orthorhombic AgCa₂N (Cmcm) / PBEsol / lattice constant a 3.529 Å / lattice constant b 18.24 Å / lattice constant c 4.876 Å / density 4.276 g/cm³ / mean distance to the nearest neighbour 2.485 Å / shortest distance between two atoms 2.369 Å
tetragonal CuAg₃ (P4/nmm), Ag-site Cd (site 3 of 3), 1 in 24 / HSE06 / substitution energy -0.26 eV
orthorhombic Ge₂Si₃C₃ (Amm2), neutral C monovacancy (site 2 of 2), 32-atom cell / PBEsol / mean outward shift of the defect site's first shell of neighbours -0.037 Å / largest shift of a host atom 0.254 Å
tetragonal AlMnV₄ (110) (P4/mmm), 4.2 Å film / PBEsol / work function 4.59 eV
cubic Y2O3 (Ia-3), V substituting for Y (site 1 of 2), 1 in 16 / PBEsol / substitution energy 4.48 eV
A15 Nb3Al (Pm-3n), Pb substituting for Al, 1 in 8 / r2SCAN / density of states within about 0.4 eV of the Fermi level 1.158 states/eV per atom
monoclinic Bi₃Hf₂Sb₃ (Cm) / HSE06 / formation energy -0.22 eV/atom
filled skutterudite LaRu4As12 (Im-3), Ir substituting for Ru, 1 in 8 / rev-vdW-DF2 (remark: doubtful: it includes the strain energy of another functional's geometry) / substitution energy -0.77 eV
monoclinic Zn₂MgSe₂Te (010) (Cm), 4.2 Å film / r2SCAN / surface energy 0.33 J/m2
monoclinic RhInNa₂O₄ (P2/m), Na-site Mg (site 1 of 2), 1 in 8 / HSE06 / theoretical widest gap near the Fermi level 2.828 eV / theoretical gap between filled and empty levels 2.828 eV / net spin moment of the cell 1 μB / largest spin moment on one atom 0.737 μB
orthorhombic GaIn₅Zn₂Sr₂ (Amm2) / r2SCAN+SOC / volume 24.9 Å³/atom
tetragonal Al₂Ag₆La (P4/mmm), neutral La monovacancy, 36-atom cell / r2SCAN / mean outward shift of the defect site's first shell of neighbours -0.020 Å / largest shift of a host atom 0.104 Å